amorphous In-Ga-Zn oxide (In:Ga:Zn = 3:1:2), O atom (bonded to 1 In and 3 Zn; to 1 In and 2 Zn without the defect; 2.58 Å from the defect) at an O vacancy holding one H (charge +1; as H on metal; the missing O was bonded to 2 In and 2 Zn; nearest metals Zn at 1.8 Å, In at 2.1 Å, In at 2.5 Å, Zn at 2.6 Å and In at 3.1 Å)
functional: r2SCAN
remark: not checked against measurements; a learned potential made the glass; without the cell's charged background, about 0.2 eV higher per unit of positive charge; with the core hole its sign may differ
initial-state O 1s binding-energy shift (relative to its element's mean in the defect-free film): 0.11 eV
initial-state O 1s binding-energy shift (relative to the same atom without the defect): 0.25 eV

amorphous InGaZnO₄ quenched at 3 K/ps, O atom (bonded to 2 In and 1 Zn; 3.16 Å from the defect) at interstitial H (charge -1; as a hydroxyl; nearest metals Ga at 2.5 Å, Zn at 2.5 Å, In at 2.6 Å, In at 2.6 Å and Zn at 3.3 Å)
functional: r2SCAN
remark: not checked against measurements; a learned potential made the glass; it may ionize in a larger cell; metals trap two of the electrons, and in HSE06 such forms are almost never as stable as charge +1; without the cell's charged background, about 0.2 eV higher per unit of positive charge; with the core hole its sign may differ
initial-state O 1s binding-energy shift (relative to its element's mean in the defect-free film): -0.82 eV
initial-state O 1s binding-energy shift (relative to the same atom without the defect): -0.36 eV